Simulation summary

Task: estimate the r2SCAN result for an ordered alloy with aluminum at a site fraction x = 1/16 on the germanium sublattice of germanium (space group Fd3̄m, No. 227) (neutral Ge15Al cell of symmetry F-43m, in shear on (111) along [11-2], other stresses relaxed) (remark: on a k-mesh that may miss the band edges).
Answer: calculated band gap (from the highest filled to the lowest empty level, so zero if the guest adds carriers, at 17.5% shear strain) 0.00 eV, calculated band gap (from the highest filled to the lowest empty level, so zero if the guest adds carriers, at 21% shear strain) 0.00 eV, calculated band gap (from the highest filled to the lowest empty level, so zero if the guest adds carriers, at 24.5% shear strain) 0.00 eV, calculated band gap (from the highest filled to the lowest empty level, so zero if the guest adds carriers, at 28% shear strain) 0.00 eV, calculated band gap (from the highest filled to the lowest empty level, so zero if the guest adds carriers, at 31.5% shear strain) 0.00 eV and calculated band gap (from the highest filled to the lowest empty level, so zero if the guest adds carriers, at 35% shear strain) 0.00 eV

Task: estimate the r2SCAN+rVV10 result for mode I cleavage on (0001) in stannic sulfide (space group P3̄m1, No. 164) (1T polytype, cut between atomic planes 3.03 Å apart, with S outermost on both sides) (remark: on a k-mesh that may miss the band edges).
Answer: calculated band gap (at a rigid opening of 0.15 Å) 1.78 eV, calculated band gap (at a rigid opening of 0.3 Å) 1.80 eV, calculated band gap (at a rigid opening of 0.45 Å) 1.82 eV, calculated band gap (at a rigid opening of 0.6 Å) 1.83 eV, calculated band gap (at a rigid opening of 0.74 Å) 1.84 eV and calculated band gap (at a rigid opening of 0.8 Å) 1.85 eV

Task: estimate the r2SCAN result for cleavage on the (211) plane of SrF2 (space group Fm-3m) (fluorite-type structure, cut between atomic planes 1.18 Å apart, with Sr and F outermost on both sides) (remark: on a k-mesh that may miss the band edges).
Answer: calculated band gap (at a rigid opening of 0.15 Å) 7.52 eV, calculated band gap (at a rigid opening of 0.3 Å) 7.33 eV, calculated band gap (at a rigid opening of 0.45 Å) 7.10 eV, calculated band gap (at a rigid opening of 0.6 Å) 6.87 eV, calculated band gap (at a rigid opening of 0.68 Å) 6.74 eV and calculated band gap (at a rigid opening of 0.8 Å) 6.55 eV